Simulation summary

Within r²SCAN+rVV10, an isolated Mo adatom on Cu(100) whose top layer contains Ir at a fraction of 1/4 (remark: the adatom is metastable, as it's lower once it enters or rearranges the surface; functionals disagree on its spin; the added element's arrangement is assumed) is found to have an energy change on exchange with a surface atom of -0.973 eV.